Simulation summary

compound; symmetry; system; functional; remark; E_vac − E_CBM [eV]; expt.
SnGeO4; Cmmm; (010) surface, 13.3 Å film; DFT (LDA); -; 7.05; -
rock-salt BaSe; Fm-3m; (001) surface, 16.4 Å film; PBE+rVV10L; -; 2.51; BaSe (cubic, Fm-3m): electron affinity = 0.95 eV (298 K)
rutile TiO₂(001) slab; -; 7.3 Å thick; DFT-PBE; -; 4.05; TiO2 (rutile, P42/mnm): electron affinity = 3.9 eV (approximate)
CdCl2; R-3m; sheet, 3 layers; PBE+D3(BJ); -; 4.31; -
ScTaO₄(001) slab; No. 12; 19.5 Å thick; DFT-PBEsol; -; 3.31; -
CdZnS2; R3m; (11-20) surface, 9.8 Å film; DFT (LDA); -; 4.25; -
FeAsS; P21/c; (100) surface, 15.6 Å film; DFT-PBEsol; doubtful; 4.66; -
InGaZnO4; R3m; (11-20) surface, 5.0 Å film; AM05; -; 4.42; -